Calculated properties

formula	space group	system	theory	remark	E_vac − E_F [eV]
(1 1 0)-oriented tetragonal SnCdSe2 surface	P4/mmm, no. 123	11.6 Å film	GGA-PBEsol	-	4.29
(11-20)-oriented rhombohedral FeIr2Pd surface	R3m, no. 160	4.0 Å film	HSE	doubtful	4.34
YAuCuSi2	I-4m2	(100) surface, 12.1 Å film	r²SCAN	-	4.21
TiSbSe4	-	neutral missing Se atom (V_Se) (next to 1 Sb and 2 Ti) in a sheet, 36-atom cell	r²SCAN	-	5.57
VSe2	-	I substituting for Se in a sheet, 1 in 24	GGA-PBEsol	doubtful	5.25
(10-10)-oriented rhombohedral RbK4CuSb2 surface	R-3m, no. 166	8.5 Å film	r²SCAN	-	2.43
(1 0 0)-oriented tetragonal CoGaGe surface	P4/nmm, no. 129	9.8 Å film	GGA-PBEsol	-	4.83
CaPd2Sn	P63/mmc	(10-10) surface, 11.8 Å film	HSE	-	3.50